Calculated properties

Formula; Symmetry; Case; Functional; Remark; γ_surf [J/m^2]
BaPdAs; P-6m2; (11-20) surface, 8.6 Å film; HISS; doubtful: it includes the strain energy of another functional's geometry; 0.83
trigonal Pb2SnSeTe2(11-20) slab; P3m1; film 8.9 angstroms in thickness; optB86b-vdW; doubtful: it includes the strain energy of another functional's geometry; 0.45